{"compound": "La2Ir3PdAl4", "space_group": "P-4m2", "system": "Pt substituting for Pd, 1 in 4", "method": "r2SCAN meta-GGA", "density of states within about 0.4 eV of the Fermi energy [states/eV per atom]": 0.598}
{"compound": "RbK3Na2Li2Te4", "space_group": "Fmm2", "method": "WC", "remark": "doubtful: it includes the strain energy of another functional's geometry", "excess enthalpy over a mechanical mixture of P-4m2 K2NaLiTe2 and P-4m2 Rb2NaLiTe2 [meV/atom]": 1.801}